{"compound": "rutile stannic oxide", "system": "(001)-oriented surface, 8.1-Å-thick slab", "method": "MACE-MPA-0 (machine-learned potential)", "surface energy [J/m²]": 1.91}
{"compound": "BiNbTe4", "space_group": "Imma, #74", "system": "(110)-oriented surface, 8.5-Å-thick slab", "method": "PBEsol", "surface energy [J/m²]": 0.25}
{"compound": "thorium(IV) chloride", "space_group": "I4_1/amd, #141", "system": "(110)-oriented surface, 11.9-Å-thick slab", "method": "MACE-MPA-0 (machine-learned potential)", "surface energy [J/m²]": 0.16}
{"compound": "L10 iron palladium", "system": "(110)-oriented surface, 3.8-Å-thick slab", "method": "BLYP", "remark": "doubtful: it includes the strain energy of another functional's geometry", "surface energy [J/m²]": 1.30}
{"compound": "PtNiSi2", "space_group": "Pmn21", "system": "(100) surface, 7.0 Å film", "method": "r²SCAN", "remark": "doubtful: it includes the strain energy of another functional's geometry", "surface energy [J/m²]": 1.72}
{"compound": "Hf2ZrC3", "space_group": "P-3m1", "system": "(10-10) surface, 11.3 Å film", "method": "SevenNet-0 (machine-learned potential)", "surface energy [J/m²]": 3.61}
{"compound": "Au2Cu", "space_group": "P-3m1", "system": "(0001) surface, 19.8 Å film", "method": "PW91", "surface energy [J/m²]": 0.85}
{"compound": "WMoSi4", "space_group": "Cmmm", "system": "(100) surface, 6.8 Å film", "method": "MACE-MPA-0 (machine-learned potential)", "surface energy [J/m²]": 2.07}
{"compound": "Fe5CoNi2", "space_group": "Cmm2, #35", "system": "(010)-oriented surface, 5.8-Å-thick slab", "method": "vdW-DF-cx", "remark": "doubtful: it includes the strain energy of another functional's geometry", "surface energy [J/m²]": 3.00}
{"compound": "LiCoAs", "space_group": "P4/nmm, #129", "system": "(001)-oriented surface, 6.1-Å-thick slab", "method": "SevenNet-0 (machine-learned potential)", "surface energy [J/m²]": 0.34}
{"compound": "scandium(III) oxide", "space_group": "R-3c, #167", "system": "(10-11)-oriented surface, 4.4-Å-thick slab", "method": "PBEsol", "surface energy [J/m²]": 1.45}
{"compound": "Ni2GeSi", "space_group": "P2_1/m, #11", "system": "(010)-oriented surface, 6.8-Å-thick slab", "method": "PBE", "surface energy [J/m²]": 1.59}
{"compound": "rock-salt TaC", "space_group": "Fm-3m", "system": "(001) surface, 4.4 Å film", "method": "PBE", "remark": "doubtful: it includes the strain energy of another functional's geometry", "surface energy [J/m²]": 1.70, "observed": "TaC (phase not stated): mean surface energy = 1.29 J/m² (1373 K)"}
{"compound": "Ti2CN", "space_group": "C2/m, #12", "system": "(010)-oriented surface, 7.5-Å-thick slab", "method": "PBE", "remark": "doubtful: it includes the strain energy of another functional's geometry", "surface energy [J/m²]": 3.28}
{"compound": "NiRhCuAl", "space_group": "Pmm2, #25", "system": "(110)-oriented surface, 4.3-Å-thick slab", "method": "PBEsol", "surface energy [J/m²]": 1.69}
{"compound": "SiGeO4", "space_group": "Cmmm, #65", "system": "(010)-oriented surface, 6.2-Å-thick slab", "method": "rigid-ion Morse (force field)", "surface energy [J/m²]": 1.68}